First-principles data

amorphous InGaZnO4 of low density (5.53 g/cm³), Zn atom (bonded to 4 O; 2.59 Å from the defect) at interstitial H (charge +1; as a hydroxyl; nearest metals In at 2.5 Å, Zn at 2.6 Å, Zn at 2.8 Å, Ga at 2.9 Å and Zn at 3.2 Å)
functional: HSE06 on r2SCAN geometries
remark: such values missed their lab check; a learned potential made the glass
⁶⁷Zn quadrupolar coupling constant C_Q: 26.1 MHz

isolated neutral Te–Tl atom pair, lowest-energy electronic solution found, vs. two non-interacting atoms
functional: scalar-relativistic ωB97M-V
remark: not checked against measurements; lacks spin-orbit coupling, which matters here
pair interaction energy at an interatomic distance of 1.2 Å: 149.8 eV
pair interaction energy at an interatomic distance of 1.3 Å: 97.15 eV
pair interaction energy at an interatomic distance of 1.4 Å: 63.39 eV
pair interaction energy at an interatomic distance of 1.5 Å: 41.38 eV
pair interaction energy at an interatomic distance of 1.6 Å: 26.80 eV
pair interaction energy at an interatomic distance of 1.8 Å: 10.41 eV

a-In-Zn-O (cation ratio In:Zn = 1:1), Zn atom (bonded to 3 O; to 4 O without the defect; 2.52 Å from the defect) at interstitial H (charge -1; as a hydroxyl; nearest metals Zn at 2.5 Å, Zn at 2.5 Å, Zn at 2.6 Å, In at 2.6 Å and In at 2.6 Å)
functional: r2SCAN meta-GGA
remark: not checked against measurements; a learned potential made the glass; metals trap two of the electrons, and in HSE06 such forms are almost never as stable as charge +1; without the cell's charged background, about 0.2 eV higher per unit of positive charge; with the core hole its sign may differ
initial-state zinc 1s core-electron binding energy minus its mean value in the film without defects: 0.99 eV
change in the atom's initial-state Zn 1s binding energy on introducing the defect: 0.72 eV

monoclinic HfO2 [P21/c], interstitial N, charge -1, at a 3-fold site of O, C1 symmetry, local vibrational mode: the only one, mainly a stretch of O-N
functional: PBEsol at r2SCAN's lattice
remark: its lab check passed, but had no case like this; the structure may be metastable in r2SCAN
ω_harm: 886 cm-1